Al1 O5 Sc1 Si1 [P2_1/c]; r²SCAN; formation energy: -3.33 eV per atom
Zn7Be7Se10S4 [P3]; r²SCAN; formation energy: -0.93 eV per atom
SrYO2 [Pca21]; r²SCAN; formation energy: -3.09 eV per atom
Ba1 Ni2 O6 Ti1 [P-1]; r2SCAN+U; formation energy: -2.17 eV per atom
Cd1 Lu2 O4 [Fd-3m]; r²SCAN; formation energy: -3.06 eV per atom
Al5 Bi1 P4 [Pmm2]; r2SCAN+rVV10; formation energy: -0.53 eV per atom
Fe5AlH4 [P-3m1]; r²SCAN; formation energy: 0.02 eV per atom
Mo2 O7 Zr1 [P2_1/c]; r2SCAN+rVV10; formation energy: -2.56 eV per atom
B13 C1 Tm1 [Ima2]; r²SCAN; formation energy: -0.30 eV per atom
Co1 Nb1 Re1 [Imma]; r²SCAN; formation energy: -0.15 eV per atom
Al2 F1 Na1 O6 Sb2 [R32]; r²SCAN; formation energy: -2.32 eV per atom
O5 V2 [P2_1/m]; r2SCAN+U+rVV10; formation energy: -2.20 eV per atom [measured: O5 V2 (Pmmn): formation enthalpy = -1552 kJ/mol (298 K)]
Al2 Li2 O5 V1 [R3m]; r2SCAN+U; formation energy: -2.77 eV per atom
rutile-type OsO2; r²SCAN; formation energy: -1.05 eV per atom [measured: formation enthalpy = -294.55 kJ/mol (298 K)]
Gd1 V1 [Cmcm]; r²SCAN; formation energy: 0.06 eV per atom
Mo2 O5 Zr1 [C2]; r²SCAN; formation energy: -2.45 eV per atom
Ca1 Nb2 S6 [P1]; r²SCAN; formation energy: -1.27 eV per atom
In2 Mo1 O5 [C2/c]; r2SCAN+U; formation energy: -1.91 eV per atom
Cu1 P2 Pd1 V1 [Pnma]; r2SCAN+rVV10; formation energy: -0.54 eV per atom
Al1 F3 [P4_2/mnm]; r²SCAN; formation energy: -3.81 eV per atom [measured: Al1 F3 (R-3c): formation enthalpy = -1510 kJ/mol (298 K)]
Ca1 O1 Zr1 [R3m]; r²SCAN; formation energy: -1.94 eV per atom
B1 Co1 O6 W1 [C2]; r2SCAN+U; formation energy: -1.97 eV per atom
Gd2 Mg1 O4 [Fd-3m]; r²SCAN; formation energy: -3.28 eV per atom
B1 La1 N2 [R-3c]; r2SCAN+rVV10; formation energy: -1.60 eV per atom